Simulation summary

With DFT-r2SCAN, we obtain for a (11-20)-oriented surface of ScSe [P-6m2, #187] (film 16.3 angstroms in thickness) a surface energy γ of 0.8 J/m2.
With DFT-r2SCAN, we obtain for the (110) surface of TaNi4Al5 [P4/mmm] (6.0 Å film) a surface energy γ of 1.9 J/m2.
Calculations on the (110) surface of ScV2 [I4/mmm] (9.0 Å film) with DFT-HSE06 (remark: doubtful: it includes the strain energy of another functional's geometry) yield a surface energy γ of 2.1 J/m2.
Calculations on a (001)-oriented surface of AgScSe2 [P2_12_12_1, #19] (film 13.1 angstroms in thickness) with DFT (LDA) yield a surface energy γ of 0.6 J/m2.
With PET-MAD-S 1.6 (machine-learned potential), we obtain for a (010)-oriented surface of Al5Rh6Ti [Cmmm, #65] (film 19.0 angstroms in thickness) a surface energy γ of 1.8 J/m2.
With DFT-HSE06, we obtain for the (110) surface of Zr2O [Pnnm] (11.4 Å film) (remark: doubtful: it includes the strain energy of another functional's geometry) a surface energy γ of 2.1 J/m2.
Calculations on a (10-10)-oriented surface of hexagonal CdTe (film 11.9 angstroms in thickness) with DFT-r2SCAN yield a surface energy γ of 0.2 J/m2.
With DFT-HSE06, we obtain for a (001)-oriented surface of ordered Sn0.5Ge0.5O2 [C2/m, #12] (film 7.4 angstroms in thickness) a surface energy γ of 0.6 J/m2.